Li8SeS3 (Pm-3m, No. 221) was studied in DFT (PBEsol), where its longitudinal speed of sound in a polycrystal equals 6.361 km/s, its transverse speed of sound in a polycrystal equals 3.945 km/s and its elastic Debye temperature equals 517.5 K.
Within SevenNet-0 (machine-learned potential), GaIn4Sb4As (Imm2, No. 44) is found to have a longitudinal speed of sound in a polycrystal of 3.208 km/s, a transverse speed of sound in a polycrystal of 1.564 km/s and an elastic Debye temperature of 161.9 K.
GaAl3PSb3 (Amm2, No. 38) was studied in PET-OMAD-S (machine-learned potential), where its longitudinal speed of sound in a polycrystal equals 4.684 km/s, its transverse speed of sound in a polycrystal equals 2.578 km/s and its elastic Debye temperature equals 286.3 K.